Simulation summary

Calculations on Fr₃CuCl₅ (space group I4/mcm, no. 140) with r2SCAN+rVV10 yield a m(Cu) of 0.59 μ_B.
With r2SCAN+U, we obtain for KLiPuCl₆ (space group P3̄1c, no. 163) a m(Pu) of 3.86 μ_B.
Calculations on EuVO₃Cl (space group P2₁/c, no. 14) with r2SCAN yield a m(Eu) of 6.43 μ_B and a m(V) of 0.33 μ_B.
Calculations on CrFeAl₂ (space group Fm3̄m, no. 225) with r2SCAN yield a m(Cr) of 3.03 μ_B and a m(Fe) of -0.03 μ_B.
With r2SCAN, we obtain for FeRhIrZn (space group F4̄3m, no. 216) a m(Fe) of 3.37 μ_B, a m(Rh) of 0.57 μ_B and a m(Ir) of 0.51 μ_B.
With r2SCAN+U, we obtain for UGeMoO₆ (space group P4₂nm, no. 102) a m(U) of 1.00 μ_B and a m(Mo) of 1.71 μ_B.
Calculations on Cs₃Ce₂YS₆ (space group C2/m, no. 12) with r2SCAN+rVV10 yield a m(Ce) of 0.99 μ_B.
With r2SCAN+rVV10, we obtain for KPbPu₂Br₈ (space group P2/m, no. 10) a m(Pu) of 5.19 μ_B.
Calculations on RbCdPuBr₆ (space group P3̄1c, no. 163) with r2SCAN+rVV10 yield a m(Pu) of 4.80 μ_B.
With r2SCAN, we obtain for FeNiPd₆ (space group P4/mmm, no. 123) a m(Fe) of 3.56 μ_B and a m(Ni) of 1.16 μ_B.
With r2SCAN+rVV10, we obtain for Tl₃AgU₂Se₆ (space group C2/m, no. 12) a m(U) of 2.03 μ_B.
Calculations on K₂CmF₆ (space group Immm, no. 71) with r2SCAN yield a Cm local moment mCm of 5.59 μ_B.